crystal & space group & case & theory & remark & result \\
\hline
GaP & F-43m & B on Ga's site at the coherent twin boundary on (111), a rotation twin, charge 0 & r2SCAN (VASP) & not checked against measurements; no larger than its uncertainty & change in the fault energy per 1% of sites (of the Ga sites, estimated for a dilute random solution) 0.0 mJ/m² \\
Hf (hafnium) & P6₃/mmc & Pt solute atom at an Hf lattice site near the I2 SF on (0001) & DFT-r2SCAN & this method missed its lab check; a lower structure may be missing & change in fault energy per 1% of sites, estimated for a dilute random solid solution -21.0 mJ/m² \\